Calculated properties

Crystal & Space group & System & Method & Remark & Result & observed \\
\hline
tetragonal PdTa₂ & No. 129 & - & PBEsol & - & density of states within about 0.4 eV of the Fermi energy 0.785 states/eV per atom & - \\
tetragonal CeO₄Sn & No. 123 & 1/1 SL & HSE06 & - & mass per unit volume 7.430 g/cm^3; mean nearest-neighbor separation 2.244 Å; lattice parameter along the a axis 3.704 Å; lattice parameter c 5.260 Å; average distance from Ce to its 8 nearest neighbors 2.314 Å; average distance from Sn to its 8 nearest neighbors 2.230 Å & - \\
orthorhombic CrFeInY₂ & No. 47 & 1/1 SL & PET-OMat-S (machine-learned potential) & - & Hill-averaged shear modulus G_H 28.57 GPa; Young's modulus (Voigt–Reuss–Hill average) 73.86 GPa; ν_VRH 0.293; longitudinal sound velocity v_l (polycrystalline) 3.986 km s⁻¹; shear sound speed (polycrystalline) 2.158 km s⁻¹; θ_D from elastic constants 257.1 K & - \\
Ti4CO2N & P4/mmm & 2 + 2 superlattice & HSE06 & - & calculated E_g 0.00 eV & - \\
hexagonal CGaMnZr & No. 187 & - & MS1 & - & density of states within about 0.4 eV of the Fermi energy 0.451 states/eV per atom; spin polarization P close to the Fermi level -32.24 %; largest atomic spin magnetic moment 1.684 Bohr magnetons & - \\
orthorhombic SeZr & No. 63 & - & PBEsol & - & density of states within about 0.4 eV of the Fermi energy 0.371 states/eV per atom & - \\
tetragonal Au₃CaGa & No. 107 & - & PBEsol & - & formation energy from the elements -0.51 eV/atom & - \\
orthorhombic NbTaTi₂ & No. 25 & 1/1 SL & r²SCAN & - & formation energy from the elements 0.06 eV/atom & - \\
Bi₂Po₃ & - & nanosheet, bilayer, 0° twist, Po atop Po & r2SCAN+D3(BJ) & - & binding energy per unit area between the two layers 0.230 J m-2 & - \\
rhombohedral CCdN₂ & No. 166 & - & AFQMC & - & cohesive energy 4.518 eV/atom & - \\
tetragonal Fe₃IrTi₄ & No. 123 & - & LDA & - & bulk modulus B_0 232 GPa & - \\
tetragonal CdPbZr₆ & No. 129 & 2/2 SL & MS1 & doubtful: it includes the strain energy of another functional's geometry & formation energy from the elements -0.19 eV/atom & - \\
InSb₂Te₄ & - & nanosheet, bilayer, 0° twist, Te atop Sb & rev-vdW-DF2 & doubtful & density of states within about 0.2 eV of the Fermi energy 0.488 states/eV per atom & - \\
orthorhombic AgCaSr & No. 63 & - & PBEsol & - & atomic volume 32.5 Å³ per atom & - \\
tetragonal Al₂GaInMn₄ & No. 123 & 1/1 SL & rVV10 & - & density of states within about 0.4 eV of the Fermi energy 0.567 states/eV per atom; spin polarization P close to the Fermi level -33.21 %; Hill-averaged shear modulus G_H 70.75 GPa; Young's modulus (Voigt–Reuss–Hill average) 178.7 GPa; elastic tensor component C11 204.2 GPa; elastic tensor component C12 104.4 GPa & - \\
orthorhombic Au₂Bi₂CeLaSb₂ & No. 25 & 1/1 SL & PBEsol+D3(BJ) & - & net magnetization 0.05 μB/atom & - \\
TaS2 & - & sheet, two layers, turned 180°, S over S & r²SCAN & - & WF 6.09 eV & - \\
monoclinic CGaNbTa & No. 6 & 1/1 SL & LAK & doubtful: it includes the strain energy of another functional's geometry & formation energy from the elements -0.55 eV/atom & - \\
LaAlTe2 & Pm & - & RPA@r2SCAN & - & formation energy from the elements -1.22 eV/atom & - \\
MnCuCo4Sn2 & P4/mmm & 1 + 1 superlattice & vdW-DF2 & doubtful: it relaxed to a cell whose proportions differ from the given one's by over 8% & net magnetization 0.76 μB/atom & - \\
tetragonal PbSnTe₂ & No. 129 & 2/2 SL & r²SCAN & - & atomic volume 33.6 Å³ per atom & - \\
B27-BTi & - & - & PET-MAD-S 1.6 (machine-learned potential) & - & formation energy from the elements -0.92 eV/atom & formation enthalpy = -160 kJ/mol (298 K) \\
hexagonal AuBa₄Pt₂Zn & No. 187 & - & r²SCAN & - & atomic volume 39.5 Å³ per atom & - \\
monoclinic BiK₂S₂SbTe₂ & No. 11 & 2/2 SL & r²SCAN & doubtful & reciprocal of the direction-averaged inverse hole effective mass 0.934 m₀ & - \\